## Ca2In8Sn [Cmmm]
LDA results
density of states within about 0.4 eV of the Fermi level: 0.503 states/eV per atom

## VW2Cr3(110) [P4/mmm], slab thickness = 4.2 Å
PBEsol results
density of states within about 0.2 eV of the Fermi level: 1.493 states/eV per atom

## Zr5RuSb3 [P63/mcm], Ge_Sb, substituted fraction x = 1/12
HSE06 results
density of states within about 0.4 eV of the Fermi level: 0.517 states/eV per atom

## InGaAl8As4Sb6 [Pm]
r2SCAN results
hole mass (harmonic mean over directions): 0.193 m_e
median energy of the optical transitions: 4.113 eV
energy of mixing from InAl4As2Sb3 and GaAl4As2Sb3 in the R3m structure: 0.087 meV/atom

## Ta4Mo3Ir [Pmmm]
HSE06 results
volume: 16 Å³ per atom

## Ga3BP4 [P-4m2], Sn_Ga (site 2 of 2), substituted fraction x = 1/12
r2SCAN results
remark: doubtful: the moment doesn't fit the electron count, so bands are partly filled on this k-mesh
net spin moment of the cell: 0.554 μB
largest spin moment on one atom: 0.074 μB

## MnFe2CoNi2 [P4mm], (110) surface, 5.2 Å film
HSE06 results
net moment: 2.3 μB per atom

## Sb10Se3 [R-3m], P_Se (6-fold site), substituted fraction x = 1/12
rVV10 results
density of states within about 0.4 eV of the Fermi level: 0.183 states/eV per atom

## Sr2Ca2Bi2S [I4/mmm]
PET-MAD-S 1.6 (machine-learned potential) results
bulk modulus: 35 GPa

## Mg2IrZn2(100) [C2/c], slab thickness = 9.1 Å
r2SCAN-L results
work function: 2.8 eV

## Sr4Ag(110) [Fdd2], slab thickness = 10.4 Å
r2SCAN results
mean distance to the nearest neighbour: 3.124 Å
distance between the film's outermost nuclei: 9.320 Å
shortest distance between two atoms: 3.056 Å

## Cu6InSi [Pmm2], Cu_Si^0, 32-atom simulation cell, with respect to the elemental phases
MACE-MPA-0 (machine-learned potential) results
defect formation energy: 0.3 eV

## NaH2I [P21/m], free-standing 2D crystal, 3-layer slab
HSE06+D3 results
remark: doubtful: the cell may not be fully relaxed
calculated band gap: 5.4 eV

## AsS2 [C2], free-standing 2D crystal, 2-layer slab
HISS results
calculated smallest direct gap: 3.685 eV
hole mass (harmonic mean over directions): 0.581 m_e

## NiCu2Sn4 [C2/m]
r2SCAN results
shortest distance between two atoms: 2.537 Å

## RbCaH3 [Pm-3m]
LDA results
bulk modulus: 29 GPa